{"compound": "L12-ordered PtFe3", "system": "germanium-on-iron substitution (GeFe), on 1 of 24 sublattice sites", "method": "DFT-PBEsol", "substitution energy E_sub [eV]": -0.76}
{"compound": "Ge8SeS3Te4", "system": "sheet", "method": "DFT (LDA)", "remark": "doubtful", "ionisation energy [eV]": 4.36}
{"compound": "Hf6In2N", "space_group": "P-3m1", "system": "(0001) surface, 15.3 Å film", "method": "r²SCAN+SOC", "density of electronic states g(E) within roughly 0.2 eV on either side of the Fermi level [states/eV per atom]": 1.026}
{"compound": "AuZrHf2N", "space_group": "P4/mmm", "method": "DFT-HSE06", "computed band-gap energy [eV]": 0.00}
{"compound": "(11-20) PtIrBa6 surface", "space_group": "R-3", "system": "7.6 Å thick", "method": "TASK", "electron work function [eV]": 1.60}
{"compound": "Ge2SeTe", "space_group": "R3m", "method": "rev-vdW-DF2", "formation energy per atom [eV/atom]": -0.12}
{"compound": "GaIn5S8", "space_group": "I-4", "method": "DFT-PBEsol", "length of lattice vector a [angstrom]": 9.041, "c-axis lattice parameter [angstrom]": 7.795}
{"compound": "MgHgZn2Te3Se", "space_group": "Cm", "method": "DFT-HSE06", "density ρ [g/cm3]": 5.662, "average distance from each atom to its closest neighbor [angstrom]": 2.603, "length of lattice vector a [angstrom]": 8.763, "cell length b [angstrom]": 8.722, "c-axis lattice parameter [angstrom]": 7.647, "interaxial angle β in the conventional cell [degrees]": 124.9}
{"compound": "Zr6C2N", "space_group": "P-31m", "system": "titanium-on-zirconium substitution (TiZr), on 1 of 18 sublattice sites", "method": "DFT-PBEsol", "substitution energy E_sub [eV]": 0.16}
{"compound": "(010) Sn2Au2Sr surface", "space_group": "P2_1/m", "system": "9.2 Å thick", "method": "r²SCAN+SOC", "computed band-gap energy [eV]": 0.00}
{"compound": "Ti4InSnC2", "space_group": "P-6m2", "system": "(11-20) surface, 4.7 Å film", "method": "PET-MAD-S 1.6 (machine-learned potential)", "surface energy per unit area [J m⁻²]": 2.26}
{"compound": "(110) MoVNb2 surface", "space_group": "F-43m", "system": "8.9 Å thick", "method": "DFT-PBEsol", "surface energy per unit area [J m⁻²]": 2.53}
{"compound": "rubidium nickel tribromide", "space_group": "P6_3/mmc", "method": "r²SCAN+rVV10", "remark": "not the ground state", "maximum atom-resolved spin moment [μ_B]": 1.539}
{"compound": "VNi2Al3", "space_group": "P4/mmm", "system": "(110) surface, 5.9 Å film", "method": "DFT-PBEsol", "remark": "doubtful", "net magnetic moment μ [μB/atom]": 0.16}
{"compound": "palladium diselenide", "space_group": "Pbca", "system": "iridium-on-palladium substitution (IrPd), on 1 of 8 sublattice sites", "method": "WC", "remark": "doubtful: it includes the strain energy of another functional's geometry", "substitution energy E_sub [eV]": -0.06}
{"compound": "Cd2Rb2SSe2", "space_group": "C2/m", "method": "DFT-r2SCAN", "computed widest band gap in the vicinity of the Fermi level [eV]": 1.753, "computed HOMO-LUMO gap [eV]": 1.753}